Computed values

- intact Si–O bond near the interface between Al₂O₃ and Si(001), 0.0 Å into the Si from interface 1, the upper (001) face of Si against Al2O3, total charge 0, reaction: Si-O + HF → Si-F + H-O: RPBE (remark: one path at one site in one model; not checked against measurements) initial-state energy relative to the isolated neutral site and gas-phase HF 0.08 eV, apparent reaction barrier measured from the isolated neutral site and gaseous HF 2.26 eV, energy of the final state with respect to the neutral site plus free HF 1.43 eV
- near-interface Si-O bond (regular, non-defective) in the SiO₂/Si₀.₇₅Ge₀.₂₅(001) stack, Si₀.₇₅Ge₀.₂₅ strained to Si, 0.6 Å into the Si0.75Ge0.25 from interface 1, total charge 0, reaction: Si-O + HF → Si-F + H-O: HISS (remark: one path at one site in one model; not checked against measurements) initial-state energy relative to the isolated neutral site and gas-phase HF 0.19 eV, apparent reaction barrier measured from the isolated neutral site and gaseous HF 1.27 eV, energy of the final state with respect to the neutral site plus free HF 0.80 eV
- a regular Hf-O bond near the interface of amorphous HfO2 on monolayer WS2, 2.2 Å into the amorphous HfO2 from interface 1, total charge 0, reaction: Hf-O + HF → Hf-F + H-O: HISS (remark: one path at one site in one model; the start was held apart, and is no minimum; not checked against measurements) initial-state energy relative to the isolated neutral site and gas-phase HF 0.49 eV